DFT results

| Compound | Symmetry | Functional | Calculated band gap [eV] | measured |
|---|---|---|---|---|
| hexagonal zirconium monoxide | - | HSE06 | 0.00 | - |
| NaTlO2 | I-42d | r2SCAN+rVV10 | 0.67 | - |
| carbon dioxide-III | Cmce | HSE06+D3 | 8.38 | - |
| tetragonal AlAsO4 (aluminum arsenate) | I-4 | r²SCAN | 5.36 | - |
| orthorhombic Ti6NiSr18Ge2O36 | Fmmm | r²SCAN | 1.66 | - |
| spinel Al2HgS4 | - | HSE06 | 2.38 | - |
| tetragonal AlAgGeSe4 | I-4 | r²SCAN | 1.79 | AlAgGeSe4 (phase not stated): optical gap = 2.02 eV (298 K) |
| tetragonal TiAlLiO4 | P4_322 | r2SCANh | 4.42 | - |
| triclinic V2PdCa2O8 | P-1 | HSE06 | 3.40 | - |
| ScBO3 | C2/c | HSE06 | 6.24 | - |
| orthorhombic Ni2SeO3Cl2 | Pnma | r2SCAN+U | 3.22 | - |
| orthorhombic Al2TlRbO4 | Pmn2_1 | HSE06 | 5.12 | - |